DFT results

Calculations on substitutional Ir on the Al site in Al2Cu [I4/mcm] with GGA-PBEsol (remark: not checked against measurements) yield a ΔEf relative to the most stable Ir site (Cu-rich limit set by E_f = 0 for a native defect) of 0.72 eV, a ΔEf relative to the most stable Ir site (Al-rich limit set by E_f = 0 for a native defect) of 2.05 eV and an E_f − E_f,min for Ir sites at mid-range chemical potentials of 1.39 eV.